Compound	Symmetry	Functional	Remark	Mixing enthalpy with respect to C2/m NaAgF2 and C2/m NaAuF2 [meV per atom]
Na3AgAu2F6	C2/m	HSE	doubtful: it includes the strain energy of another functional's geometry	-14.11